1. HfCo2Ga5 (I4/mmm), (100) surface, 3.9 Å film: MACE-MPA-0 (machine-learned potential) surface energy 1.44 J/m²
2. PdRbF6 (R-3m, #166), (11-20) slab, t_film = 7.7 Å: vdW-DF3-opt1 (remark: doubtful: it includes the strain energy of another functional's geometry) surface energy 0.20 J/m²
3. ScIrCoGa (F-43m), (110) surface, 8.6 Å film: PET-OMat-S (machine-learned potential) surface energy 1.59 J/m²
4. AgAuSb (F-43m, #216), (110) slab, t_film = 13.6 Å: optB88-vdW (remark: doubtful: it includes the strain energy of another functional's geometry) surface energy 0.67 J/m²
5. V2WO6 (P42/mnm, #136), (100) slab, t_film = 9.3 Å: SOGGA (remark: doubtful: it includes the strain energy of another functional's geometry) surface energy 1.11 J/m²
6. BiCuSrSe3 (P21/m, #11), (010) slab, t_film = 6.1 Å: DFT (r2SCAN) surface energy 0.60 J/m²
7. AgLuTe2 (P-421m, #113), (100) slab, t_film = 10.3 Å: r2SCAN+D3(BJ)-ATM+SOC (remark: doubtful: it includes the strain energy of another functional's geometry) surface energy 0.61 J/m²
8. Zn5Pt6Zr (Cmmm, #65), (010) slab, t_film = 12.0 Å: PET-OMAD-S (machine-learned potential) surface energy 1.61 J/m²
9. AlB2-type HfB2 (P6/mmm), (11-20) surface, 10.9 Å film: MACE-MPA-0 (machine-learned potential) surface energy 3.00 J/m²
10. CdPb2S3 (Immm, #71), (100) slab, t_film = 4.0 Å: PET-MAD-S 1.6 (machine-learned potential) surface energy 0.25 J/m²
11. AlCu7 (R-3m, #166), (11-20) slab, t_film = 6.4 Å: DFT-PBEsol surface energy 1.67 J/m²
12. BiSn2Ga2 (I4/mmm, #139), (101) slab, t_film = 3.8 Å: MACE-MPA-0 (machine-learned potential) surface energy 0.48 J/m²
13. Ca4O3F2 (C2/m, #12), (110) slab, t_film = 12.6 Å: SevenNet-0+D3(BJ) (machine-learned potential) surface energy 1.60 J/m²
14. TaTiSb (I4/mmm, #139), (001) slab, t_film = 21.4 Å: DFT-PBEsol surface energy 0.92 J/m²
15. GaNi2P (P21/c, #14), (001) slab, t_film = 7.8 Å: DFT (LDA) (remark: doubtful: it includes the strain energy of another functional's geometry) surface energy 2.17 J/m²
16. Mg2Sc3Pd4 (P-3m1), (0001) surface, 8.7 Å film: r2SCAN+SOC surface energy 0.99 J/m²
17. Rh2HfY2 (P4/mbm, #127), (100) slab, t_film = 10.4 Å: DFT (r2SCAN) surface energy 1.84 J/m²
18. TaTi (P4/nmm, #129), (100) slab, t_film = 8.2 Å: DFT-PBEsol surface energy 2.18 J/m²
19. Ca2MgAsSb (Cmc21), (100) surface, 4.4 Å film: DFT (r2SCAN) surface energy 0.74 J/m²
20. ZnCdMgS3 (Imm2, #44), (100) slab, t_film = 7.9 Å: MS2 (remark: doubtful: it includes the strain energy of another functional's geometry) surface energy 0.50 J/m²
21. ZnCdMgTe3 (Imm2, #44), (010) slab, t_film = 6.7 Å: DFT (LDA) (remark: doubtful: it includes the strain energy of another functional's geometry) surface energy 0.45 J/m²
22. molybdenum diarsenide (C2/m, #12), (010) slab, t_film = 8.2 Å: DFT-PBEsol surface energy 1.63 J/m²
23. Zn2HgS3 (R3m, #160), (11-20) slab, t_film = 3.9 Å: r2SCAN+SOC (remark: doubtful: it includes the strain energy of another functional's geometry) surface energy 0.29 J/m²
24. AlCaF6 (Fm-3m, #225), (001) slab, t_film = 12.1 Å: DFT-PBEsol surface energy 0.30 J/m²
25. InAg2Se2S (Cc, #9), (010) slab, t_film = 12.5 Å: DFT-PBEsol surface energy 0.40 J/m²
26. Ru5V4Zr (P4/mmm, #123), (110) slab, t_film = 8.4 Å: r2SCAN+D3(BJ) surface energy 3.01 J/m²
27. NiFe4Mn2 (R-3m, #166), (11-20) slab, t_film = 6.0 Å: DFT-PBEsol (remark: doubtful) surface energy 3.08 J/m²
28. potassium cyanamide (C2/m, #12), (100) slab, t_film = 5.4 Å: HISS (remark: doubtful: it includes the strain energy of another functional's geometry) surface energy 0.25 J/m²
29. Nb3MoCN2 (Immm), (100) surface, 6.5 Å film: HISS (remark: doubtful: it includes the strain energy of another functional's geometry) surface energy 1.97 J/m²
30. FeZr2Sc (Pnma, #62), (110) slab, t_film = 7.7 Å: DFT (LDA) (remark: doubtful: it includes the strain energy of another functional's geometry) surface energy 1.89 J/m²
31. AuPdZr4 (P4/mmm, #123), (110) slab, t_film = 4.7 Å: hybrid DFT (HSE06) (remark: doubtful: it includes the strain energy of another functional's geometry) surface energy 1.79 J/m²
32. Sr2AsCl (R-3m, #166), (11-20) slab, t_film = 4.5 Å: r2SCAN+SOC (remark: doubtful: it includes the strain energy of another functional's geometry) surface energy 0.63 J/m²